DFT results

BeB2C2 in No. 59 / r2SCAN+rVV10 / formation enthalpy -0.2 eV atom⁻¹
BaCuSb in P63/mmc / r2SCAN+rVV10 / formation enthalpy -0.8 eV atom⁻¹
PdPS in No. 15 / r2SCAN+rVV10 / formation enthalpy -0.5 eV atom⁻¹
Cs6Gd4O9 in No. 164 / r2SCAN / formation enthalpy -2.5 eV atom⁻¹